Compound  System  Method  Remark  Result
atomic H adsorbed on Al-terminated RuAl(100) precovered with 11.2 H per nm²  1.61 nm² cell  rev-vdW-DF2  -  net Bader charge on the adsorbate -0.68 e; work function change on adsorption 0.22 eV; highest harmonic wavenumber of the adsorbate 1830 cm-1
SiH3SiH2 adsorbed on Si-terminated CoSi2(111) precovered with 2.7 Me-amd per nm²  1.49 nm² cell, Me-amd: N,N'-dimethylacetamidinate  rev-vdW-DF2  the layer rearranges into a higher form than its reference, and a lower one may exist; the layer has a lower arrangement that the search missed  net Bader charge on the adsorbate -0.17 e; work function change on adsorption 0.44 eV; highest harmonic wavenumber of the adsorbate 2157 cm-1
HF on F-precovered (10.3 F/nm²) Ru/Si-terminated CsCl-type RuSi(110)  lateral cell area: 0.97 nm²  rev-vdW-DF2  the surface itself rearranges; the layer rearranges into a lower form than its reference; the layer has a lower arrangement that the search missed; the search may have missed a lower arrangement of the layer; may include a further rebuilding of the surface; the layer is metastable  net Bader charge on the adsorbate 0.04 e; work function change on adsorption -0.19 eV; highest harmonic wavenumber of the adsorbate 3286 cm-1
MoO2Cl2 adsorbed on a free monolayer of MoSe2  coverage 0.66 per nm², intact  r2SCAN+rVV10  -  net Bader charge on the adsorbate -0.04 e; vacuum level shift on adsorption 0.15 eV
SiMe3Cl adsorbed on fluorinated wurtzite ZnO(0001), with 5.6 bridging F per nm²  intact molecule, surface coverage 0.92 nm^-2  r2SCAN+rVV10  the slab has an unscreened polarization field; at best metastable, as a reacted form is lower in r2SCAN+rVV10; a bond of the surface opens  net Bader charge on the adsorbate 0.08 e; vacuum level shift on adsorption -1.15 eV
Ni(Me-amd) adsorbed on Si-terminated NiSi2(111) precovered with 5.2 CH3 per nm²  1.15 nm² cell, Me-amd: N,N'-dimethylacetamidinate  rev-vdW-DF2  -  net Bader charge on the adsorbate -0.78 e; work function change on adsorption -0.86 eV; highest harmonic wavenumber of the adsorbate 3080 cm-1
Rh(CH3)(PF3)2 adsorbed on Rh(100)  -  rev-vdW-DF2  a bond is so stretched that an adsorbate may be little more than its pieces  net Bader charge on the adsorbate -0.17 e; work function change on adsorption (one adsorbate per 1.82 nm²) 0.05 eV; highest harmonic wavenumber of the adsorbate 2995 cm-1
Hf(NMe2)4 adsorbed on Ge(100)-(2×1), with one SH and one H on each dimer, and every SH on the same side of the row  intact molecule, surface coverage 0.78 nm^-2  r2SCAN+rVV10  at best metastable, as a reacted form is lower in r2SCAN+rVV10  net Bader charge on the adsorbate 0.00 e; vacuum level shift on adsorption -0.32 eV
hexafluoroacetylacetone (enol) adsorbed on bare monoclinic HfO2(001)  intact molecule, surface coverage 0.95 nm^-2  r2SCAN+rVV10  the surface is metastable, as it has a lower form; at best metastable, as a reacted form is lower in r2SCAN+rVV10; a bond of the surface opens  net Bader charge on the adsorbate -0.25 e; vacuum level shift on adsorption -0.26 eV
CH3 coadsorbed with acac on Ru(0001) (acac preadsorbed at 2.5 nm⁻²)  1.59 nm² cell, acac: acetylacetonate  rev-vdW-DF2  -  net Bader charge on the adsorbate -0.29 e; work function change on adsorption 0.00 eV; highest harmonic wavenumber of the adsorbate 2842 cm-1
SiMe3Cl adsorbed on hydroxylated MgO(111), with 13.1 bridging OH per nm²  intact molecule, surface coverage 1.09 nm^-2  r2SCAN+rVV10  -  net Bader charge on the adsorbate -0.01 e; vacuum level shift on adsorption -0.02 eV
SiH2CH3 on the Si-terminated (10-12) surface of NbSi2 precovered with 16.3 F/nm²  lateral cell area: 1.53 nm²  rev-vdW-DF2  the surface itself rearranges; the layer rearranges into a higher form than its reference, and a lower one may exist; the layer has a lower arrangement that the search missed; may include a further rebuilding of the surface  net Bader charge on the adsorbate 0.43 e; work function change on adsorption -0.37 eV; highest harmonic wavenumber of the adsorbate 3083 cm-1